Within r²SCANh, Ca7SbSi8Te8O48 (P1) (remark: the magnetic order is undecided) is found to have a maximum local moment m_max of 0.15 μ_B and a volume magnetization μ_0M of 0.01 T.

Within r²SCAN+U, V2SiO4 (Pnma) (remark: the magnetic order is undecided) is found to have a maximum local moment m_max of 2.27 μ_B, a volume magnetization μ_0M of 0.00 T and an energy gain of the FM state over the most stable alternative spin configuration of -67 meV per magnetic atom.

Sc8RuV7O32 (C2) was studied in r2SCAN, where its maximum local moment m_max equals 1.39 μ_B, its volume magnetization μ_0M equals 0.00 T and its energy gain of the FM state over the most stable alternative spin configuration equals -6 meV per magnetic atom.

dhcp Sm was studied in r2SCAN (remark: 4f moments left out; the magnetic order is undecided), where its maximum local moment m_max equals 0.16 μ_B, its volume magnetization μ_0M equals 0.00 T, its abs((N_↑ − N_↓)/(N_↑ + N_↓)) at E_F equals 0.00 % and its energy gain of the FM state over the most stable alternative spin configuration equals -3 meV per magnetic atom. Experimentally, Sm (phase not stated) has an ordered moment of 0.15 μB (for Sm, cubic sites, total moment (4f plus conduction), form factor extrapolated to zero angle, neutron diffraction).

Sc2V2O7 (C2/m) was studied in r²SCAN+U (remark: the magnetic order is undecided), where its maximum local moment m_max equals 0.83 μ_B, its volume magnetization μ_0M equals 0.17 T and its energy gain of the FM state over the most stable alternative spin configuration equals 0.7 meV per magnetic atom.

Ta3Co (Pm-3n) was studied in r2SCAN, where its maximum local moment m_max equals 0.94 μ_B, its volume magnetization μ_0M equals 0.00 T, its abs((N_↑ − N_↓)/(N_↑ + N_↓)) at E_F equals 0.00 % and its energy gain of the FM state over the most stable alternative spin configuration equals -4 meV per magnetic atom.

Within r2SCAN, FeCo6 (R-3) is found to have a maximum local moment m_max of 2.88 μ_B, a volume magnetization μ_0M of 2.07 T, an abs((N_↑ − N_↓)/(N_↑ + N_↓)) at E_F of 65 % and an energy gain of the FM state over the most stable alternative spin configuration of 196 meV per magnetic atom.

Within r²SCAN+U, LiNbO3-type LiUO3 is found to have a maximum local moment m_max of 0.93 μ_B, a volume magnetization μ_0M of 0.00 T and an energy gain of the FM state over the most stable alternative spin configuration of -7 meV per magnetic atom.

Within r²SCAN+U, Na3Fe5O9 (C2/c) is found to have a maximum local moment m_max of 3.98 μ_B, a volume magnetization μ_0M of 0.00 T and an energy gain of the FM state over the most stable alternative spin configuration of -247 meV per magnetic atom.

Within r2SCAN, Co4RuAl (C2/m) is found to have a maximum local moment m_max of 1.92 μ_B, a volume magnetization μ_0M of 1.37 T, an abs((N_↑ − N_↓)/(N_↑ + N_↓)) at E_F of 61 % and an energy gain of the FM state over the most stable alternative spin configuration of 53 meV per magnetic atom.

HfMnGe (P-62m) was studied in r2SCAN, where its maximum local moment m_max equals 3.35 μ_B, its volume magnetization μ_0M equals 0.66 T, its abs((N_↑ − N_↓)/(N_↑ + N_↓)) at E_F equals 3 % and its energy gain of the FM state over the most stable alternative spin configuration equals 84 meV per magnetic atom.

Within r²SCAN+U, Sr16HgCo7Te8O48 (P-1) (remark: the magnetic order is undecided) is found to have a maximum local moment m_max of 2.62 μ_B, a volume magnetization μ_0M of 0.03 T and an energy gain of the FM state over the most stable alternative spin configuration of -11 meV per magnetic atom.